| Compound | Space group | Method | Result |
|---|---|---|---|
| CaSrSi | P4/nmm, No. 129 | r²SCAN | electron effective mass in the ab plane 0.68 mₑ; electron effective mass m_e* along the c direction 0.26 mₑ |
| Al2BaS4 | Cccm, No. 66 | r²SCAN+rVV10 | electron effective mass along [100] 0.48 mₑ; effective mass of electrons along the crystallographic b axis 0.57 mₑ; electron effective mass m_e* along the c direction 1.5 mₑ |